Compound  Symmetry  Case  Functional  Remark  ⁷⁵As nuclear quadrupole coupling constant [MHz]  η  N↑ − N↓ in the atom's Voronoi cell [electrons]  N_p↑ − N_p↓ in the atom's PAW sphere [electrons]
zinc-blende GaAs  F-43m  W on Ga's site, charge 0, spin 1/2, about D2d symmetry, nucleus: As with 4 Ga at 2.45 to 2.46 Å, 4.71 Å from the atom with the most spin, mean of 8 alike  DFT-HSE06  the ground state is unsure  -2.54  0.31  0.003  0.001